Simulation summary

formula & symmetry & system & theory & remark & highest-frequency Γ mode without LO–TO splitting [1/cm] \\
\hline
rhombohedral CdHg$_{3}$ZnS$_{5}$ & R3m, no. 160 & under 2 GPa pressure & Stillinger-Weber (force field) & without LO-TO splitting & 462 \\
orthorhombic CdSnPSb & I2$_{1}$2$_{1}$2$_{1}$, no. 24 & - & PET-OMAD-S (machine-learned potential) & without LO-TO splitting & 304 \\